First-principles data

Calculations on Sn in place of one Si atom in the top plane of the Ni/Si-terminated NiSi(010) surface (axes b < a < c) with BEEF-vdW on rescaled rev-vdW-DF2 geometries (remark: the same calculation in rev-vdW-DF2 missed its lab check on pure metals) yield a substitution energy (Sn taken from solid α-Sn, Si returned to solid Si) of -0.55 eV and a segregation energy (from the like site 5.0 Å deep, negative if this site is favored) of -1.94 eV. With RPBE on rescaled rev-vdW-DF2 geometries, we obtain for one Zr atom filling a monovacancy 4.6 Å beneath the Mo(100) surface (remark: the same calculation in rev-vdW-DF2 missed its lab check on pure metals) a substitution energy (Zr taken from solid Zr, Mo returned to solid Mo) of 0.22 eV. With RPBE on rescaled rev-vdW-DF2 geometries, we obtain for iridium incorporated at one Si lattice site 4.4 Å beneath the Si-terminated (112) surface of WSi₂ (tetragonal) (remark: the same calculation in rev-vdW-DF2 missed its lab check on pure metals) a substitution energy (Ir taken from solid Ir, Si returned to solid Si) of 2.22 eV. Calculations on Mo in place of one Ti atom 5.1 Å below the Si/Ti-terminated Ti5Si3(0001) surface with rev-vdW-DF2 (remark: this method missed its lab check on pure metals) yield a substitution energy (Mo taken from solid Mo, Ti returned to solid Ti) of 0.75 eV. Calculations on Nb in place of one Si atom in the top plane of the Si-terminated TaSi2(10-12) surface with r2SCAN+rVV10 on rescaled rev-vdW-DF2 geometries (remark: the same calculation in rev-vdW-DF2 missed its lab check on pure metals) yield a substitution energy (Nb taken from solid Nb, Si returned to solid Si) of 1.84 eV and a segregation energy (from the like site 4.2 Å deep, negative if this site is favored) of -0.06 eV. With RPBE on rescaled rev-vdW-DF2 geometries, we obtain for one tungsten atom incorporated substitutionally on the tantalum sublattice 3.3 Å beneath the epsilon-TaN(101̄1) surface terminated by nitrogen (remark: the same calculation in rev-vdW-DF2 missed its lab check on pure metals) a substitution energy (W taken from solid W, Ta returned to solid Ta) of 1.42 eV.